Computed values

* FeB₂N₃ in R32, NSP calculation: r2SCAN meta-GGA (remark: doubtful: it includes the strain energy of another functional's geometry) total energy with respect to the ferromagnetically initialised solution 176.2 meV per Fe atom
* Na₂O in Pnma, under uniaxial strain of +3% in the [100] direction: r2SCAN meta-GGA me* 0.34 mₑ
* LaRh2As2 in P4/nmm, +1.5% biaxial strain in the (001) plane: GGA-PBE cell volume per atom 19.2 A^3/atom
* ordered Cd₀.₂Hg₀.₈Se in Imm2: r2SCAN meta-GGA Hill-averaged shear modulus GH 13.84 GPa, E_VRH 38.05 GPa, νH 0.374, polycrystalline P-wave velocity 3.059 km s⁻¹, shear sound speed (polycrystalline) 1.371 km s⁻¹, Debye temperature ΘD from the average sound velocity 149.0 K